First-principles data

monoclinic Cd₃ZnSe₃Te (Cm), pressure: 3 GPa; HSE06; lowest Γ-point phonon frequency excluding acoustic modes (imaginary reported as negative) 26.19 1/cm
MnAu5 (P-62m), +4.5% shear strain between [0001] and [1-100]; PBEsol; lowest Γ-point phonon frequency excluding acoustic modes (imaginary reported as negative) 50.05 1/cm